vdW-DF-cx predicts that HfTi2ZrO8 [Amm2] (remark: doubtful: it includes the strain energy of another functional's geometry) has an energy relative to the composition-weighted average of Hf3ZrO8 and Ti3ZrO8 in their Amm2 forms of 40.84 meV/atom.